Computed values

Mo(110)(2×1)-O at half-monolayer coverage, threefold-hollow sites, one impact of a neutral 25 eV Ar atom, incident along the normal, aimed at a point 0.1 Å from the highest atom, which is O, on a line that passes 0.10 Å from O 1.1 Å above the top and 1.65 Å from Mo at the top, slab at 0 K, depths below the host's highest atom, negative above it / r2SCAN molecular dynamics (remark: one trajectory, not a mean) / projectile nearest-neighbour distance after 74.2 fs 2.84 Å / projectile nearest-neighbour distance after 97.6 fs 3.12 Å / projectile nearest-neighbour distance after 121.4 fs 3.47 Å / projectile nearest-neighbour distance after 145 fs 3.82 Å / projectile nearest-neighbour distance after 169.2 fs 3.45 Å
initially bare NiSi(010) surface (Pnma, shortest axis b) at an adsorbed N coverage of 0.9 nm⁻², 1.13 nm² cell / r2SCAN+rVV10 (remark: a rebuilt layer, which a real surface needn't reach; the starting surface has a lower form) / mean net atomic charge (Bader) before modification, surface Si that gains 1 added N neighbors 0.30 e / mean net atomic charge (Bader) after modification, surface Si with 1 added N neighbours 1.16 e / pre-modification average Si–Ni back-bond distance (bonds that remain unbroken) at surface Si sites that bind 1 added N 2.386 Å / mean Si–Ni back-bond length after modification, intact back bonds of surface Si bonded to 1 added N 2.376 Å
[Co(C5H7O2)(OH)(H2O)3]⁺ in aqueous solution, octahedral, singlet, ligand bound by 2 carbonyl O; ligand, in any protonation state: acetylacetonate / ωB97M-V/SMD//B3LYP-D4 with 12 explicit outer waters / summed IAO partial charge of the outer waters 0.26 e
BN [F-43m], S on N's site next to interstitial H, charge +1, spin 1/2, about Cs symmetry, nucleus: B with 4 N at 1.53 to 1.59 Å, 2.21 Å from the atom with the most spin, mean of 2 alike / HSE06 (remark: this charge is never the stable one; in a test radical the isotropic part was over 25% off the all-electron value) / smallest-magnitude principal value of the ¹¹B hyperfine tensor 11.8 MHz / boron-11 HFC principal value (second largest in magnitude) 13.8 MHz / ¹¹B principal hyperfine component Azz (largest in magnitude) 15.9 MHz / core polarisation term of the ¹¹B isotropic HFCC -0.04 MHz
gas-phase proton-transfer reaction WO2Cl2 + HBr → WO2BrCl + HCl / ωB97X-D3(BJ) / internuclear separation of the reacting W–Cl bond in the first reactant 2.25 Å / Mayer bond order of the first reactant's reacting tungsten–chlorine bond 1.09 / W partial charge in the first reactant (Hirshfeld scheme) 0.78 e / reacting H-Br bond distance in reactant 2 1.42 Å / Mayer bond order of the reacting H-Br bond in the second reactant 0.99
thermal ALD of MoSi2 on Si-terminated hexagonal MoSi2(10-11) from Mo(N(CH3)2)4, then SiH4, doses: 10 Pa for 2 s then 100 Pa for 10 s, with 5 s purges / a mean-field microkinetic model on r2SCAN+rVV10//rev-vdW-DF2 (worse than guessing on published processes) (remark: this model missed its lab check; growth from the precursor alone may be false; the model has no sink for the precursor's carbon, so any that stays limits growth; saturation is unsure, as dense layers rebuild the surface; unlimited, CVD-like growth from an endless supply of gas, off the film's composition) / net number of Mo atoms deposited per unit area per cycle at 200 °C 2000 atoms/nm² / net number of Si atoms deposited per unit area per cycle at 200 °C 220 atoms/nm² / net number of Mo atoms deposited per unit area per cycle at 300 °C 79000 atoms/nm² / net number of Si atoms deposited per unit area per cycle at 300 °C 2600 atoms/nm²
amorphous In-Zn oxide (In:Zn = 1:2), O atom (bonded to 2 In and 2 Zn; 3.46 Å from the defect) at interstitial H (charge -1; as a hydroxyl; nearest metals In at 2.4 Å, Zn at 2.5 Å, Zn at 2.5 Å, In at 2.6 Å and Zn at 3.4 Å) / LAK on r2SCAN geometries (remark: such values missed their lab check; a learned potential made the glass; it may ionize in a larger cell; metals trap two of the electrons, and in HSE06 such forms are almost never as stable as charge +1) / ¹⁷O quadrupolar coupling constant C_Q 1.13 MHz
SiH3CH3(ads) → CH3(ads) + SiH3(ads) on Mo3Si(110) (Si termination, Si precoverage 8.9 nm⁻²), 1.35 nm² cell / RPBE//rev-vdW-DF2 (remark: the surface itself rearranges; the reactant is unbound in this method, so this means little) / activation barrier relative to the adsorbed reactant 1.65 eV
In_3 on F-terminated TiN(111), F filling every site of the next N layer, lowest form found, unreacted with the surface / r2SCAN+rVV10 (remark: this method missed its lab check; a larger cell may hold a lower, longer shape; an idealized termination) / cluster binding energy per atom vs. separated adatoms on the surface (positive = bound) 0.32 eV / detachment energy of one atom to an isolated adatom 0.64 eV / energy released per atom on forming the adsorbed cluster from free gas-phase atoms (positive if exothermic) 1.23 eV
isolated Cl adatom on W(211) / r2SCAN+rVV10 (remark: not checked against measurements; the program warned about an electronic state; the slab's magnetism may be an artefact) / adsorption energy relative to the free atom (negative = bound) -4.992 eV
monoclinic HfO2 [P21/c], Al on Hf's site next to Ti on Hf's site, charge 0, spin 1/2, about C1 symmetry, nucleus: Hf with 7 O at 2.02 to 2.26 Å, 2.26 Å from the atom with the most spin / HSE06 (remark: a lower, rearranged state exists) / site spin magnetisation (Voronoi-cell integration) -0.009 electrons / p-projected spin magnetization within the atom's PAW sphere -0.001 electrons / integrated d spin density inside the atomic PAW sphere -0.009 electrons
gas-phase reaction AlMeCl2(py) → AlMeCl2 + pyridine, py: pyridine / a collision-limit estimate on r2SCAN-D4//PBE0-D3(BJ) (remark: not checked against measurements) / upper limit of log10 k∞ (k∞ in s⁻¹) at 200 °C 2.7 / upper limit of log10 k∞ (k∞ in s⁻¹) at 300 °C 5.5 / upper limit of log10 k∞ (k∞ in s⁻¹) at 400 °C 7.5
adsorbate-free Ta(110), Cl atom (in BCl; bonded to B) of reacted BCl3 (split into BCl (on Ta) and 2 × Cl (on Ta)), coverage 0.81 per nm² / PBEsol ΔSCF on r2SCAN+rVV10 geometries (remark: its lab check passed, but had no case like this; other products may be lower) / Cl 2p3/2 core-level binding energy relative to EF (calibrated against one experimental peak) 198.56 eV
amorphous phase of In-Ga-Zn-O with 1:4:1 cation stoichiometry, O atom (bonded to 1 In and 2 Ga; 3.15 Å from the defect) at an O vacancy holding one H (charge -1; as H on metal; the missing O was bonded to 2 Ga; nearest metals Ga at 1.9 Å, Ga at 2.3 Å, Zn at 2.6 Å, Ga at 2.9 Å and Zn at 3.0 Å) / HSE06 on r2SCAN geometries (remark: such values missed their lab check; a learned potential made the glass; metals trap two of the electrons, and in HSE06 such forms are almost never as stable as charge +1) / ¹⁷O quadrupolar coupling constant C_Q 5.41 MHz
elementary step SiH2I2* → SiH2I* + I* on CoSi(100) (Co/Si termination, Cl precoverage 8.5 nm⁻²), 1.17 nm² cell / RPBE//rev-vdW-DF2 (remark: the saddle has no imaginary mode on a rigid slab; the surface itself rearranges; the layer rearranges into a higher form than its reference, and a lower one may exist; the barrier may be too low, as DFT didn't follow the whole path) / ETS relative to the gas-phase reactant 4.02 eV
adsorbate-free Ir(111), band of the bend of CH bonded to two C and Ru (the 6th highest in wavenumber of 6 such; 3 modes per cell) at the reacting site after the step RuCp2 → Ru(C5H5)* + C5H5*, 1.0 nm² cell / rev-vdW-DF2 (remark: not checked against measurements; the product may have lower forms) / per-cell infrared absorption intensity for light polarized normal to the surface 24 km/mol
ZrSiO4 [I41/amd], La on Zr's site next to interstitial H, charge +1, spin 1/2, about C1 symmetry, nucleus: O with 1 Si at 1.67 Å and 2 Zr at 2.24 to 2.29 Å, 2.4 Å from the atom with the most spin / PBEsol on HSE06 geometries (remark: this charge is never the stable one) / ¹⁷O isotropic hyperfine coupling constant -22.7 MHz / axial component of the ¹⁷O hyperfine tensor, (A∥ − A_iso)/2 -40.0 MHz / CQ(¹⁷O) -2.20 MHz / site spin magnetisation (Voronoi-cell integration) 0.258 electrons
decomposition of adsorbed cyclo[C(CHCO)CHCHCHCH] to adsorbed cyclo[C(CH)CHCHCHCH] and adsorbed CO on Rh(100) / harmonic transition-state theory on optB88-vdW//rev-vdW-DF2 (remark: the same calculation in rev-vdW-DF2 missed its lab check on barriers) / decadic logarithm of the forward rate coefficient in s⁻¹ at 200 °C 7.9 / decadic logarithm of the forward rate coefficient in s⁻¹ at 300 °C 8.9 / decadic logarithm of the forward rate coefficient in s⁻¹ at 400 °C 9.6 / log10 of the site-normalized backward rate constant in s⁻¹ at unit coverages, 300 °C 3.0
gas-phase insertion reaction of GeH2 with AlH(CH3)2 giving AlH(GeH2CH3)(CH3) / collision theory for hard spheres 5 Å across (remark: not checked against measurements; no saddle was found, and the real rate may be far lower; may be far slower at low pressure) / log10 k∞ at 100 °C (upper limit, k∞ in cm³ molecule⁻¹ s⁻¹) -9.4 / log10 k∞ at 200 °C (upper limit, k∞ in cm³ molecule⁻¹ s⁻¹) -9.4 / log10 k∞ at 300 °C (upper limit, k∞ in cm³ molecule⁻¹ s⁻¹) -9.3 / log10 k∞ at 400 °C (upper limit, k∞ in cm³ molecule⁻¹ s⁻¹) -9.3
breakdown of Si(CH3)2 already adsorbed on platinum (111) into SiCH3* and CH3* / rev-vdW-DF2 (remark: not checked against measurements) / ΔE of reaction with adsorbates at infinite separation -0.47 eV
amorphous ternary oxide containing indium and gallium in a mole ratio of 3 to 1, H atom (neighbours In at 1.84 Å (which has 6 O), In at 2.15 Å (6 O), In at 2.30 Å (5 O); nearest O at 2.34 and 2.45 Å) at interstitial H (charge -1; as H on metal; nearest metals In at 1.8 Å, In at 2.1 Å, In at 2.3 Å, In at 2.8 Å and In at 3.5 Å) / r2SCAN (remark: such values missed their lab check, which had only other elements; a learned potential made the glass; usually not the lowest form at this charge) / ²H quadrupolar coupling constant (C_Q) 0.036 MHz / ηQ 0.31
a single Hf adatom at an A step (with a square microfacet) of Ag(111) / transition-state theory on RPBE with r2SCAN+rVV10's prefactor (remark: the same calculation in r2SCAN+rVV10 missed its lab check on barriers; the adatom is metastable, as it's lower once it enters or rearranges the surface) / hop frequency per pathway along the bottom of the step at 25 °C 710000 s⁻¹ / hop frequency per pathway along the bottom of the step at 100 °C 1.4e+07 s⁻¹ / hop frequency per pathway along the bottom of the step at 250 °C 4.4e+08 s⁻¹ / hop frequency per pathway along the bottom of the step at 400 °C 3e+09 s⁻¹
V_C near the SiO2/4H-SiC(11-20) interface, 5.3 Å into the 4H-SiC from interface 1, at a site bonded to 4 Si / HSE06 (remark: one site in one model; this method missed its lab check; includes rebonding) / configuration-coordinate difference ΔQ between the 0 and -2 charge states 6.4 amu^½ Å
initially bare Si0.5Ge0.5(100), with buckled dimers (p(2×2)), after adsorbing 9.8 Cl per nm², reaction HCl(g) → Cl(surface) + 1/2 H2(g), 1.23 nm² cell / RPBE//r2SCAN+rVV10 (remark: r2SCAN+rVV10 missed its lab check on metals; a rebuilt layer, which a real surface needn't reach; one random arrangement of the alloy) / integral reaction energy at this coverage, averaged from zero coverage -0.82 eV